{"formula": "tetragonal Mg7NiO8", "sg": "P4/mmm, #123", "xc": "r2SCAN+U with the gap of HSE06, with independent particles", "film's extinction coefficient k at 193 nm": 0.15, "film's refractive index n at 193 nm": 1.86}
{"formula": "Zr2CS MAX phase", "sg": "P63/mmc", "case": "spin-orbit: if heavy", "xc": "r²SCAN", "resistivity at 300 K of a square wire 8 nm wide in r2SCAN, with any correction for spin-orbit coupling [μΩ cm]": 37.2}
{"formula": "InAlP2", "sg": "P-4m2", "xc": "r2SCAN+rVV10", "formation energy [eV/atom]": -0.53}
{"formula": "hexagonal Li4CuNb5O10", "sg": "P-6m2, #187", "xc": "Meep, on r2SCAN+U with the gap of HSE06", "wire-grid extinction ratio at 365 nm [dB]": 14.0, "wire-grid transmittance at 365 nm [%]": 76}
{"formula": "TlCd4O4", "sg": "I4/m", "xc": "PBEsol", "bulk modulus [GPa]": 81}
{"formula": "trigonal CuBe3AlO5", "sg": "P3m1, #156", "xc": "r²SCAN", "share of the positive part of the expansion at 300 K that modes with a negative Grüneisen parameter cancel, by r2SCAN [%]": 1}
{"formula": "triclinic HgIn2O2SI2", "sg": "P-1, #2", "xc": "a learned potential, on a structure that the potential relaxed and DFT didn't", "volume by a learned potential, on a structure that it relaxed and DFT didn't [Å³ per atom]": 24.60, "formation energy by a learned potential, on a structure that it relaxed and DFT didn't [eV per atom]": -1.012, "energy above rivals by a learned potential, on a structure that it relaxed and DFT didn't [meV per atom]": 81}
{"formula": "rhombohedral Ti3NbC2N2", "sg": "R-3m, #166", "case": "(01-18) face", "xc": "r²SCAN", "work function [eV]": 3.26}
{"formula": "wurtzite GeSi", "sg": "P63mc", "xc": "r²SCAN", "density [g/cm³]": 3.92, "energy above competing phases [meV/atom]": 28, "cohesive energy [eV/atom]": 4.24}
{"formula": "orthorhombic Tl2GeTe3", "sg": "Pnma, #62", "xc": "HSE06", "computed band gap [eV]": 0.84}
{"formula": "WC-type ZrTe", "xc": "Boltzmann transport at a constant relaxation time (r2SCAN's bands fitted to HSE06's, with spin-orbit coupling)", "Seebeck coefficient without doping at 600 K [μV/K]": 39, "conductivity mass with 10²⁰ electrons per cm³ at 600 K [mₑ]": 1.13, "Seebeck coefficient with 10²⁰ electrons per cm³ at 600 K from the bands alone [μV/K]": 23, "conductivity mass with 10²⁰ holes per cm³ at 600 K [mₑ]": 0.25, "Seebeck coefficient with 10²⁰ holes per cm³ at 600 K from the bands alone [μV/K]": 51, "complexity factor with 10²⁰ electrons per cm³ at 600 K": 2.6}
{"formula": "monoclinic Li2Ba3Mg2Ga8N12", "sg": "Cm, #8", "xc": "r²SCAN", "net magnetic moment [μB/atom]": 0.00}